First-principles data

r2SCAN+rVV10 gives a Ta atom (in C8H20N2OTa; bonded to 2 N and O, and to 2 O of the surface) of the adsorbed product of the step O-Ta(NtBu)(NEt2)2* + H2O → O-Ta(NtBu)(NEt2)(OH)* + HNEt2 (earlier: Ta(NtBu)(NEt2)3 binds at O-H and loses NEt2 as HNEt2) on hydroxylated (-111) surface of monoclinic HfO2 with 2.3 terminal and 2.3 bridging OH groups per nm² (coverage 0.76 per nm²) (remark: the product may have lower forms) a minimum Ta–N bond length of 1.92 Å, a longest Ta–N bond length of 2.00 Å, a Ta–O bond length of 2.05 Å, a min. Ta-O bond length (to surface) of 1.85 Å, a d_max(Ta–O) to the surface of 2.06 Å and a height above the topmost non-hydrogen atom of the adsorbate-free surface of 0.7 Å.
r2SCAN+rVV10 gives a Ta atom (in C12H29N3Ta; bonded to 3 N, and to N of the surface) of the adsorbed product of the step N-H* + Ta(NtBu)(NEt2)3 → N-Ta(NtBu)(NEt2)2* + HNEt2 on NH2/NH-terminated β-Si3N4(0001) with 6.0 NH2 nm⁻² and 6.0 NH nm⁻² (coverage 0.67 per nm²) (remark: the product may have lower forms) a minimum Ta–N bond length of 1.80 Å, a longest Ta–N bond length of 1.99 Å, a Ta–N bond length to the surface of 2.02 Å and a height above the topmost non-hydrogen atom of the adsorbate-free surface of 2.0 Å.
r2SCAN+rVV10 predicts that a surface Ta atom (bonded to 5 N, and to Cl of the adsorbate; 0.6 Å below the adsorbate-free surface's top heavy atom) beside intact adsorbed AlMe2Cl on distorted form of the adsorbate-free c-TaN(100) surface (coverage 0.65 per nm²) (remark: the thin slab distorts; the surface is metastable, as it has a lower form) has a minimum Ta–N bond length of 2.22 Å, a longest Ta–N bond length of 2.33 Å and a Ta–Cl bond length to the adsorbate of 2.61 Å.